First-principles data

| formula | space group | system | functional | result |
|---|---|---|---|---|
| tetragonal niobium vanadium oxide Nb3V5O20 | P4, No. 75 | - | r2SCAN+U | bulk modulus 41 GPa |
| sulvanite-type Cu3VTe4 | P-43m | temperature: 300, grain: 50 | r2SCAN+rVV10 | lattice thermal conductivity along c at 300 K by the Boltzmann equation in r2SCAN 6.87 W/(m K); share of the lattice thermal conductivity in r2SCAN with dispersion forces at 300 K that is left in grains of 50 nm 36 % |